Computed values

Within r2SCAN+rVV10, the etch step (*N)2(*NH)SiF + HCl(g) → (*N)(*NH)SiClF + *NH (HCl breaking the Si-N back bond (to *N)) on β-Si3N4(0001) with 6.0 F and 6.0 NH per nm² (1.50 nm² cell) (remark: charges from the smooth valence density) is found to have a total Bader charge of the atoms that came from the gas (with the products adsorbed) of -0.26 e.